According to PBEsol, SrAg2GaSi [I4mm] has a resistivity times mean free path, ρλ (in the basal plane) of 16.40 10⁻¹⁶ Ω m², a resistivity times mean free path, ρλ (along c) of 10.26 10⁻¹⁶ Ω m², a Poisson's ratio (Hill average) of 0.302, a longitudinal speed of sound in a polycrystal of 4.270 km/s, a transverse speed of sound in a polycrystal of 2.276 km/s and an elastic Debye temperature of 277.3 K. At the r2SCAN level, TaRh2Zn [#123] shows a resistivity times mean free path, ρλ (in the basal plane) of 8.809 10⁻¹⁶ Ω m² and a resistivity times mean free path, ρλ (along c) of 7.576 10⁻¹⁶ Ω m². At the PBEsol level, Hf3Ru2Cu [P4/mmm] shows a resistivity times mean free path, ρλ (in the basal plane) of 12.70 10⁻¹⁶ Ω m², a resistivity times mean free path, ρλ (along c) of 22.29 10⁻¹⁶ Ω m², a Poisson's ratio (Hill average) of 0.306, a longitudinal speed of sound in a polycrystal of 4.651 km/s, a transverse speed of sound in a polycrystal of 2.460 km/s and an elastic Debye temperature of 321.6 K. At the r2SCAN level, ZrCuAg2 [#119] shows a resistivity times mean free path, ρλ (in the basal plane) of 10.30 10⁻¹⁶ Ω m² and a resistivity times mean free path, ρλ (along c) of 10.04 10⁻¹⁶ Ω m².